4H-SiC (P63mc), Ti on Si's site, 4H polytype, charge -1, spin 1/2, on the quasi-cubic site of Si, about C1 symmetry, nucleus: Si with 4 C at 1.84 to 1.90 Å, 3.18 Å from the atom with the most spin, the lower in isotropic coupling's size of 2 such by PBEsol on HSE06 geometries (remark: not fully relaxed; sensitive to the k-mesh; the isotropic part lacks core polarization) => isotropic part of the ²⁹Si hyperfine tensor -18.3 MHz, ²⁹Si dipolar hyperfine coupling T (A∥ = a$_{iso}$ + 2T) -0.99 MHz